Formula, System, Functional, Remark, Result
wurtzite aluminum nitride, "C atom occupying an Al lattice site, charge -2, spin 1/2, about Cs symmetry, nucleus: N with 4 Al at 1.80 to 2.16 Å, 2.78 Å from the atom with the most spin", HSE06 hybrid DFT, this charge is never the stable one, ¹⁴N A-tensor eigenvalue of smallest magnitude 10.1 MHz; nitrogen-14 hyperfine interaction tensor eigenvalue with the middle absolute value 10.1 MHz; principal ¹⁴N hyperfine coupling constant of largest magnitude 17.5 MHz; core-polarization contribution to the ¹⁴N isotropic hyperfine coupling constant -2.14 MHz
clean NiAl(110) slab, "surface Al atom (bonded to 6 Ni and 4 Al, and to N and Si of the adsorbate; level with the adsorbate-free surface's top heavy atom) beside reacted trisilylamine (split into H7NSi3 (on Al and Ni) and 2 × H (on Ni)), adsorbed at a surface density of 1.08 × 10¹⁴ per cm²", PBEsol ΔSCF on r2SCAN+rVV10 geometries, "its lab check passed, but had no case like this; other products may be lower", ΔBE(Al 2p3/2) vs. the substrate peak 0.57 eV